Computed values

r²SCAN+rVV10 run on amorphous SiO2 with 4.1 OH per nm², reaction O-[C5H13O2Si]* + MoO2Cl2 → O-MoOCl2(O[C5H13O2Si])* at a full inhibitor layer of trimethoxy(propyl)silane (bound by Si(nPr)(OMe)3 + H* → SiC5H13O2* + CH4O; 2.8 per nm²), less one molecule per cell,, 1.45 nm² cell (remark: not checked against measurements; one patch of a glass that a learned potential made; the slab has a lower form) finished: reaction energy to the adsorbed products, relative to the separated reactants = -0.26 eV
PBEsol ΔSCF on r²SCAN geometries run on silicon, sulfur on a lattice site adjacent to the oxygen interstitial, charge +2, atom: S with 4 Si at 2.33 to 2.47 Å and 1 O at 2.84 Å, part of the defect (remark: such values missed their lab check, which had only other elements; one k-point can split like atoms by about 0.3 eV; less sure, as charge may have moved towards the hole) finished: S 2p binding energy minus that of sulfur substituting for silicon in charge state 0 = 1.20 eV
PBEsol run on RP-type layered perovskite Sr2HfO4, (001)-oriented film under +2% biaxial strain, space group P42/ncm, axes of the ideal Ruddlesden-Popper cell with a ≤ b, single domain, 0 K, constant strain (remark: not checked against measurements) finished: average static dielectric constant = 22.5, out-of-plane static dielectric constant = 13.4, static dielectric constant ε0 in the a direction = 27.0, εb(0) = 27.0, static k value in the c direction = 13.4
r²SCAN+rVV10 run on atomic H adsorbed on bare TiN(111), ending in Ti, at an adsorbate coverage of 1.08 per square nanometre (remark: this method missed its lab check; the slab's magnetism is unchecked; the slab's magnetism is probably much exaggerated) finished: electronic adsorption energy ΔE_ads, exothermic negative = -3.70 eV, adsorption energy with respect to 1/2 H2(g) = -1.36 eV
r²SCAN + a Boltzmann size-effect model run on MgIn3 (Pm-3m), single-crystalline, specularity parameter p = 0, average over crystal orientations (remark: not checked against measurements; its bulk resistivity comes from a calculation that missed its lab check) finished: film resistivity ρ at t = 5 nm, T = 295 K = 17.0 μΩ cm, film resistivity ρ at t = 10 nm, T = 295 K = 12.7 μΩ cm, film resistivity ρ at t = 20 nm, T = 295 K = 10.3 μΩ cm, film resistivity ρ at t = 50 nm, T = 295 K = 8.88 μΩ cm
HISS run on O-site Cl in amorphous Ga-Zn mixed oxide ([Ga]:[Zn] = 1:2), O site with Ga–O = 1.89 Å and Zn–O = 1.96, 2.01, 2.02 Å before defect formation (remark: a learned potential made the glass; not checked against measurements; one site in one model; the ion has left its site, so it's more like an interstitial near a neutral vacancy; includes a lasting rearrangement of the glass) finished: (-1/+1) charge transition level below the CBM = -0.12 eV
RPBE run on Σ97 (978)[11-2] symmetric tilt grain boundary in bcc Ta (remark: the same calculation in r2SCAN missed its lab check; may depend on the cell's size) finished: γGB = 1.340 J m⁻²
HSE06 run on monoclinic zirconium dioxide, tin replacing zirconium, ground-state configuration in each charge state (remark: the supercell may bias an open shell's anisotropy; not checked against measurements) finished: lowest eigenvalue of the elastic dipole tensor in charge state +1, with the Fermi level at the VBM (positive for lattice expansion) = -1.6 eV, intermediate principal value of the force dipole tensor (elastic dipole, positive for dilation of the crystal) in the +1 charge state, EF at the valence band top = 1.0 eV, largest principal elastic dipole component, q = +1, Fermi level referenced to and set at the VBM (positive sign for lattice dilation) = 4.4 eV
PBEsol ΔSCF on r²SCAN geometries run on 4H-silicon carbide, fluorine replacing carbon adjacent to nitrogen replacing carbon, 4H polytype, charge 0, on the C site with 4 Si at 1.89 Å and the C site with 4 Si at 1.88 to 1.90 Å, atom: F with 2 Si at 1.64 to 1.98 Å, part of the defect (remark: such values missed their lab check, which had only other elements) finished: F 1s binding energy minus that of fluorine substituting for carbon in charge state +1 = -1.00 eV
r²SCAN + Landauer transport run on P at the Σ3 CSL twist boundary on the (110) plane of bcc Mo, on Mo sites, solute coverage 1.19 atoms/nm² (remark: this method missed its lab check on pure metals' clean boundaries; may not be converged) finished: ΔRA relative to the clean boundary = 0.179 fΩ m², specific resistance = 0.939 fΩ m², 1 − T̄ (T̄ = mean electron transmission probability) = 52.1 %, specific Landauer conductance (per unit area) = 0.5546 ×10¹⁵ S/m²
PBEsol run on wurtzite Al0.67Sc0.33N with 8.33% La on the cation sublattice, (0001) epitaxial film, -2% biaxial strain, alloy modeled by one Al28Sc16La4N48 SQS (remark: not checked against measurements) finished: stiffened longitudinal acoustic velocity along c = 8.10 km s⁻¹
scalar-relativistic r²SCAN run on isolated Mg⁰–In⁰ atom pair, different orbitals for different spins, lowest state found finished: expectation value of the S² operator with the atoms 1.8 Å apart = 3.76, expectation value of the S² operator with the atoms 2 Å apart = 0.77, expectation value of the S² operator with the atoms 2.2 Å apart = 0.77, expectation value of the S² operator with the atoms 2.4 Å apart = 0.77, expectation value of the S² operator with the atoms 2.6 Å apart = 0.76, expectation value of the S² operator with the atoms 2.8 Å apart = 0.76
scalar-relativistic CCSD(T) run on isolated Cr⁰–In⁰ atom pair, different orbitals for different spins, lowest state found (remark: unlike r2SCAN's) finished: net unpaired electron count at an internuclear distance of 0.3 Å = 1, net unpaired electron count at an internuclear distance of 1.4 Å = 7, net unpaired electron count at an internuclear distance of 1.6 Å = 3
RPBE on rescaled r²SCAN geometries run on osmium (P6_3/mmc), free-standing 0.63 nm diameter [2-1-10] nanowire, periodic cell of 6 atoms, current parallel to the wire, at 300 K (remark: not checked against measurements) finished: ballistic quantum conductance at ΔEF = -0.2 eV = 6.52 G₀, ballistic quantum conductance at ΔEF = -0.1 eV = 5.97 G₀, ballistic quantum conductance at ΔEF = +0.1 eV = 5.55 G₀, ballistic quantum conductance at ΔEF = +0.2 eV = 5.13 G₀
r²SCAN + SOC + Boltzmann transport with a constant mean free path run on LuOsB2 (Pnma), crystal structure from r2SCAN, cell edges b, a, c in order of increasing length (remark: the same calculation in r2SCAN missed its lab check; a component's sign depends on the scattering that is assumed) finished: low-field Hall coefficient R0 for H ∥ a at T = 295 K = -17.8 ×10⁻¹⁰ m³/C, ordinary Hall coefficient R0 at 295 K in a weak field parallel to b (negative for electron-like carriers) = 12.3 ×10⁻¹⁰ m³/C, RH (ordinary, B → 0, B ∥ c, T = 295 K, negative if electron-like) = -1.33 ×10⁻¹⁰ m³/C, direction-averaged initial slope dρ_H/dB of the ordinary Hall resistivity at 295 K (negative if electron-like) = -2.30 ×10⁻¹⁰ m³/C
PBE0-D3(BJ)//ωB97X-D3(BJ) run on reaction NbCl5(NH3)(g) + e⁻ → NbCl4(NH3)⁺(g) + Cl(g) + 2e⁻ (remark: not checked against measurements) finished: thermochemical onset at 0 K = 10.28 eV
RPBE//rev-vdW-DF2 run on reaction RuO(cod)* → RuO* + cod* on Ru(0001), cod: 1,5-cyclooctadiene (remark: the saddle has no imaginary mode on a rigid slab; DFT didn't follow the whole path) finished: activation energy from the adsorbed reactant = 1.92 eV
r²SCAN+rVV10 run on amorphous TiO2 network, reaction Ti-O + NH3 → Ti-NH2 + H-O of one molecule with one Ti-O bond, pre-reaction complex at a representative 1.82 Å Ti–O bond, attacked Ti coordinated by 5 O, leaving O by 2 Ti at 146° to that bond (remark: a learned potential made the glass; other bonds change too) finished: QTAIM charge of the attacked Ti center = 2.30 e, Bader charge on the leaving O atom = -1.08 e, Bader charge of the molecule-derived N = -1.25 e, transferred-H Bader charge = 0.46 e
r²SCAN + one-dimensional multiphonon theory with HSE06 coupling run on germanium, bismuth-vacancy complex, total spin moment of 1 μB in the -2 charge state and 0 μB in the -3 charge state (remark: depends on the cell's size; one charge would lose its carrier to a band; other routes probably dominate; such values missed their lab check badly, and real capture can be far faster) finished: direct NMP electron capture cross section, 300 K, charge state -2 = 3.6e-19 cm²
r²SCAN+rVV10 run on a free-standing (100) film of 12 cation layers cut from antipolar orthorhombic (Pbca) Hf0.5Zr0.5O2, indexed on a 10.0 × 5.2 × 5.1 Å cell, Hf and Zr in alternate planes, bare (remark: not checked against measurements) finished: surface stress along the 5.06 Å cell edge (tensile positive) = -2.47 N/m, transverse surface stress (90° to the 5.06 Å cell axis, tensile > 0) = 0.58 N/m, magnitude of the shear component of the surface stress along the 5.06 Å axis = 0.10 N/m
r²SCAN+rVV10 run on short-circuited Pt(111)/wurtzite Al0.67Sc0.33N(0001)/Pt(111) capacitor, single-domain ordered alloy film of 16 cation planes, less abundant cation in zigzag chains, atomically sharp contacts to fcc platinum strained to the film, first plane at the interface P points away from (remark: not checked against measurements) finished: Fermi-level density of states of cation layer 7 = 2.2e-07 per eV per cation, Fermi-level density of states of cation layer 8 = 1.1e-07 per eV per cation, Fermi-level density of states of cation layer 9 = 4.4e-07 per eV per cation, Fermi-level density of states of cation layer 10 = 1.6e-06 per eV per cation, Fermi-level density of states of cation layer 11 = 1.2e-05 per eV per cation, Fermi-level density of states of cation layer 12 = 3.6e-05 per eV per cation
HSE06 on r²SCAN geometries run on amorphous InGaZnO4 (cooled at 270 K/ps), O atom (bonded to 2 In and 2 Zn; 2.81 Å from the defect) at interstitial H (charge -1; as a hydroxyl; nearest metals Zn at 2.2 Å, Zn at 2.3 Å, In at 2.5 Å, In at 2.6 Å and In at 2.7 Å) (remark: such values missed their lab check; a learned potential made the glass; metals trap two of the electrons, and in HSE06 such forms are almost never as stable as charge +1; includes a lasting rearrangement of the glass) finished: ¹⁷O C_Q = -1.72 MHz
ωB97X-D3(BJ) run on gaseous OsMe, name: methylosmium finished: distance between Os and C = 2.006 Å
r²SCAN on r²SCAN+rVV10 geometries run on Si44N62H26 model of a-SiN:H with 20% hydrogen content, reaction Si-N + H2O → Si-OH + H-N of one molecule with one Si-N bond, one typical bond, r = 1.8 Å, θ(Si–N–Si) = 113°/140° to it, nearest neighbors of attacked Si: 4 N, of leaving N: 3 Si (remark: the same calculation in r2SCAN+rVV10 missed its lab check on reaction energies; the glass is a bond-switching model; the attacked bond doesn't fully break; includes a lasting rearrangement of the glass) finished: ΔE_rxn (vs. free molecule + empty glass, negative = favourable) = 1.48 eV